DFT results

[DFT-r2SCAN] In3N2As (Cm): lattice constant a = 14.14 Å, lattice constant b = 3.780 Å, lattice constant c = 8.885 Å
[DFT-PBEsol] La2IrAu3Ga4 (C222), Ag substituting for Au (5-fold site), 1 in 9: lattice constant a = 6.137 Å, lattice constant b = 6.135 Å, lattice constant c = 10.52 Å, mean distance from the doped site to its 5 nearest neighbours = 2.576 Å, change in volume per atom = 0.079 %
[DFT-r2SCAN] 6H-zinc(II) sulfide: lattice constant a = 3.809 Å, lattice constant c = 18.68 Å [experiment: a = 3.82, c = 18.71 Å (6H)]
[DFT-PBEsol] Li3TeF (No. 221): lattice constant a = 4.166 Å, density = 3.844 g/cm³, mean distance to the nearest neighbour = 2.256 Å, mean distance from Li to its 2 nearest neighbours = 2.083 Å